Calculated properties

Calculations on the etch step (*O)2SiCl2 + Cl2(g) → (*O)SiCl3 + *OCl (Cl2 breaking the Si-O back bond) on α-quartz SiO2(0001) with 9.7 geminal silanols per nm² (1.44 nm² cell) with rev-vdW-DF2//r²SCAN+rVV10 (remark: r2SCAN+rVV10 missed its lab check on barriers; a lower path may exist) yield an activation barrier (from the adsorbed state) of 2.43 eV, a transition-state energy (relative to the separated reactants) of 2.17 eV, a reverse barrier of 0.16 eV and an overall barrier (largest rise from any state to a later one) of 2.43 eV. With r²SCAN+rVV10, we obtain for the etch step Cl2(g) → Cl (held as an anion, near the surface but with no covalent bond to it) + Cl (on the site's own Si and its neighbour Si), with the surface's Si-Si parted (the first reaction of Cl2 near the Si-Si back bond of (*Si)2(*SiCl)SiCl) on Si(100)-(2×1):Cl with one Cl on each dimer atom (1.18 nm² cell) (remark: this method missed its lab check on barriers; another bond may react more easily) an activation barrier (from the adsorbed state) of 0.64 eV, a transition-state energy (relative to the separated reactants) of 0.46 eV, a reverse barrier of 0.73 eV and an overall barrier (largest rise from any state to a later one) of 0.64 eV.